formula; symmetry; case; theory; remark; result
InAlO3; #148; vacancy on the indium sublattice; the study of a defect (r2SCAN, against HSE06's band edges, with one trapped carrier's self-interaction removed); -; mid-gap defect formation energy in the most favourable chemical-potential limit 3.68 eV
KAc3Te4; P63/mmc; -; r2SCAN+rVV10; -; formation energy per atom -1.8 eV atom⁻¹
Tl4In2Cr3Ti3Se16; P-1; -; DFT-r2SCAN; the magnetic order is undecided; "largest site-resolved magnetic moment 2.91 μ_B; saturation magnetisation μ_0M_s 0.04 T; absolute value of the spin polarization at E_F 18 %; FM stabilisation energy against the most favourable competing order -5.2 meV per magnetic atom"
Y2Ge3; #71; -; DFT-r2SCAN; -; mean formation energy of a set of vacancies 1.40 eV